First-principles data

With r2SCAN+rVV10, we obtain for the ligand transfer O* + SOCl2 → O-SOCl* + Cl*, which hands Cl to a top W atom (originally bonded to 5 O) on adsorbate-free m-WO3(001) (1.08 nm² supercell) an interatomic Cl-W distance in the activated complex (bond made by the reaction) of 2.54 angstrom, an interatomic S-O distance in the activated complex (bond made by the reaction) of 1.97 angstrom, a r(S-Cl) at the TS, bond broken of 2.75 angstrom and a lower bound on the magnitude of the transition-state imaginary frequency of 158 cm-1. With rev-vdW-DF2//r2SCAN+rVV10, we obtain for hydroxylated monoclinic HfO2(-111) (2.3 terminal OH and 2.3 bridging OH per nm²) with adsorbed TaF5 (non-dissociative adsorption, θ = 0.76 nm⁻²) (remark: not checked against measurements; partly dissociated, with a bond stretched by over 18%; distant slab atoms move, so it may depend on the cell's size; counts from the monomer, though the vapour can be largely dimers; a bond of the surface opens) an adsorption energy, negative when adsorption is favourable of -2.89 eV. With harmonic transition-state theory on rev-vdW-DF2, we obtain for the surface step W(OH)(ads) → W(ads) + OH(ads) on tetragonal-phase WSi2(112) with Si termination (remark: this method missed its lab check on barriers) a log10(kf/s⁻¹) at 200 °C of -6.6, a log10(kf/s⁻¹) at 300 °C of -3.3, a log10(kf/s⁻¹) at 400 °C of -0.9 and a log10 of the reverse rate coefficient in s⁻¹ per surface site at 300 °C, for unit coverages of the reacting species of 2.7. With ωB97M-V//ωB97X-D3(BJ), we obtain for the gas-phase dissociative ionization e⁻ + Ge(vinyl) → Ge⁺ + C2H3 + 2 e⁻ (remark: not checked against measurements) a thermochemical threshold at 0 K of 10.67 eV. With r2SCAN + T-matrix and Boltzmann transport, we obtain for a substitutional gold impurity in Si-I (defect charge -1, concentration 1e20 cm⁻³, carrier-phonon scattering not included) (remark: this method missed its lab check on dopants that give free carriers; rough, as its electronic state depends on the k-points; sensitive to a small gap between the defect's levels) a κL (300 K, boundary MFP 20 nm) of 11.8 W/(m K), a κL (300 K, boundary MFP 100 nm) of 20.0 W/(m K) and a κL (300 K, boundary MFP 1000 nm) of 26.1 W/(m K). Calculations on an In atom (neighbours O at 2.07, 2.23, 2.23, 2.23 and 2.25 Å; H at 1.87 Å; nearest metal Ga at 3.02 Å; 1.87 Å from the defect) at interstitial H (charge -1; as H on metal; nearest metals Ga at 1.9 Å, In at 1.9 Å, Ga at 3.2 Å, Ga at 3.2 Å and Ga at 3.4 Å) in amorphous InGaZnO4 with HSE06 on r2SCAN geometries (remark: such values missed their lab check, which had only other elements; a learned potential made the glass; usually not the lowest form at this charge; includes a lasting rearrangement of the glass) yield a quadrupole coupling constant C_Q of ¹¹⁵In of 181 MHz and a quadrupolar asymmetry parameter ηQ of 0.23. Calculations on Mo(NH)I2 adsorbed on the Mo/N-terminated (001) surface of β-Mo2N with r2SCAN+rVV10//rev-vdW-DF2 (remark: the same calculation in rev-vdW-DF2 missed its lab check; the program warned about an electronic state; some starts fell apart, so it may be short-lived) yield an energy of formation from Mo(s), HI(g), NH3(g) and H2(g) of -4.39 eV. With rev-vdW-DF2//r2SCAN+rVV10, we obtain for the reaction Zn(NMe2)* + F* + Ga(NMe2)3(g) → Zn(NMe2)2* + GaF(NMe2)2(g) at a top Zn atom (originally bonded to 5 F) on (110) facet of ZnF2 (1.65 nm² supercell) (remark: not checked against measurements; a state may be metastable) a reaction energy of the ligand's uptake of -0.05 eV.